DFT results

## rutile SnO2 in P42/mnm, Pt on Sn's site, neutral
HSE06 results
Pt–O distance to the 6 nearest O neighbors: 2.01 Å
spring constant along the Pt–O axis for each of the 6 nearest O atoms: 11.3 eV/Å²

## B1 MgO, platinum atom occupying a magnesium lattice site, charge +2
PBEsol results
Pt–O distance to the 6 nearest O neighbors: 2.04 Å
spring constant along the Pt–O axis for each of the 6 nearest O atoms: 12.3 eV/Å²